Calculated properties

Ca3Mg7Pt4 in #12, (10-1) facet by r²SCAN → E_surf 0.94 J m⁻²
CsKSnS3 in #12, (010) facet by r²SCAN → E_surf 0.13 J m⁻²
double perovskite Ba2NiMoO6 in #225, (110) facet by r2SCAN+U → E_surf 1.02 J m⁻²
NbRe in #65, (010) facet by PBEsol → E_surf 2.90 J m⁻²
bcc Ta, (111) facet by r²SCAN → E_surf 2.97 J m⁻²; vs measured: Ta (Im-3m): mean surface energy = 2.5 J/m² (at the melting point)
NiFe2O4 in P4122, (110) surface by r2SCAN+U+rVV10 (remark: may be polar) → E_surf 1.88 J m⁻²
TiPt8 in I4/mmm, (211) surface by r²SCAN → E_surf 2.15 J m⁻²
ZrTiTe3 in P-31c, (10-10) surface by r2SCAN+rVV10 → E_surf 0.79 J m⁻²
antiperovskite Pr3InN, (211) facet by r²SCAN → E_surf 1.18 J m⁻²
Eu2H5 in #141, (112) facet by r²SCAN → E_surf 0.56 J m⁻²
Sc6VO12 in R-3, (10-11) surface by r²SCAN → E_surf 0.96 J m⁻²
Pt2CdSb in #57, (120) facet by r2SCAN+rVV10 → E_surf 1.21 J m⁻²
NbSe2 in #194, (0001) facet by vdW-DF3-opt2 → E_surf 0.24 J m⁻²
ZrCrMn in #6, (001) facet by r²SCAN → E_surf 1.90 J m⁻²
ScTaN2 in #194, (0001) facet by r2SCAN+rVV10 → E_surf 3.50 J m⁻²
Hf2PbB in #194, (0001) facet by r²SCAN → E_surf 1.73 J m⁻²
YCoNi in #74, (110) facet by r²SCAN → E_surf 1.57 J m⁻²
Bi3FeNb12O36 in #1, (001) facet by r²SCAN → E_surf 0.84 J m⁻²
CaIn in Pm-3m, (321) surface by r²SCAN (remark: perhaps lowered by a distortion) → E_surf 0.73 J m⁻²
RuRh4 in R-3m, (01-12) surface by r²SCAN → E_surf 2.57 J m⁻²
Mo5GeB2 in #140, (114) facet by r²SCAN → E_surf 2.66 J m⁻²
NaSn2Se3 in #71, (101) facet by r2SCAN+rVV10 → E_surf 0.41 J m⁻²
BaTl8 in #139, (112) facet by r2SCAN+rVV10 (remark: perhaps lowered by a distortion) → E_surf 0.47 J m⁻²
Zr2NiGa3 in #8, (001) facet, no spin by r²SCAN → E_surf 1.73 J m⁻²